MACE-MPA-0+D3(BJ) (machine-learned potential) predicts that hexagonal AlGa₃B₄N₄As₄ [P-6m2, no. 187] has a largest normal-mode wavenumber at the simulation cell's Brillouin-zone center of 740.7 cm-1.